Q: What does HSE06 give for La4Mg4N4SO3 (space group Cm) (+4.5% biaxial strain in the (001) plane, other dimensions held)?
A: The average nearest-neighbour interatomic distance is 2.200 Å, the shortest bond length from O to its first coordination sphere is 2.005 Å and the longest O–neighbour distance in the first coordination sphere is 2.400 Å.

Q: What does PBEsol give for the cobalt chromium rhodium selenide CoCrRhSe4 (space group Cm) (spins 120° spiral)?
A: The average nearest-neighbour interatomic distance is 2.398 Å.

Q: What does r2SCAN give for intermetallic Ni3AgCu2Al2 (space group Pmmm) (on the lattice of Pt3AgCu2Al2)?
A: The average nearest-neighbour interatomic distance is 2.607 Å and the mean distance d_avg of the 12 nearest atoms from the Ni site is 2.693 Å.

Task: estimate the r2SCAN result for the titanium vanadium molybdenum nitride TiVMo2N4 (space group P3m1) (on the lattice of ZrVMo2N4).
Answer: average nearest-neighbour interatomic distance 2.160 Å and mean distance d_avg of the 6 nearest atoms from the Ti site 2.169 Å

Q: What does r2SCAN give for a two-dimensional structure of hafnium tin sulfide HfSn2S6 (+2.4% biaxial strain in its plane)?
A: The average nearest-neighbour interatomic distance is 2.578 Å, the vertical distance between the top and bottom atoms is 2.849 Å, the shortest bond length from Sn to its first coordination sphere is 2.585 Å and the longest Sn–neighbour distance in the first coordination sphere is 2.617 Å.

Q: What does HSE06+D3 give for cinnabar (mercuric sulfide) (space group P3_221) (+1.5% biaxial strain in the (11-20) plane, other dimensions held)?
A: The average nearest-neighbour interatomic distance is 2.362 Å, the shortest bond length from Hg to its first coordination sphere is 2.362 Å and the longest Hg–neighbour distance in the first coordination sphere is 2.363 Å.

Task: estimate the r2SCAN result for intermetallic MnFe3Ni12 (space group P4/mmm) (on the lattice of MnPd3Ni12).
Answer: average nearest-neighbour interatomic distance 2.522 Å and mean distance d_avg of the 12 nearest atoms from the Fe site 2.533 Å

Task: estimate the HSE06+D3 result for silicon disulfide (SiS2) (space group I4/mcm) (on the lattice of SiSe2).
Answer: average nearest-neighbour interatomic distance 2.157 Å and mean distance d_avg of the 2 nearest atoms from the S site 2.157 Å

Q: What does PBEsol give for Pd2PtNi9 (space group P4/mmm) (on the lattice of Fe2PtNi9)?
A: The average nearest-neighbour interatomic distance is 2.490 Å and the mean distance d_avg of the 12 nearest atoms from the Pd site is 2.492 Å.

Q: What does r2SCAN give for Mg2Sc2Li (space group I4/mmm) (+3% biaxial strain in the (100) plane, other dimensions held)?
A: The average nearest-neighbour interatomic distance is 3.073 Å, the shortest bond length from Sc to its first coordination sphere is 3.032 Å and the longest Sc–neighbour distance in the first coordination sphere is 3.563 Å.

Q: What does r2SCAN give for SiSn (space group Cm) (-1.5% biaxial strain in the (001) plane, other dimensions held)?
A: The average nearest-neighbour interatomic distance is 2.477 Å, the shortest bond length from Sn to its first coordination sphere is 2.499 Å and the longest Sn–neighbour distance in the first coordination sphere is 2.793 Å.

Q: What does r2SCAN give for the lanthanum copper aluminum germanide La2Cu3Al4Ge (space group P-4m2) (on the lattice of La2Au3Al4Ge)?
A: The average nearest-neighbour interatomic distance is 2.716 Å and the mean first-shell distance at the Cu site is 2.584 Å.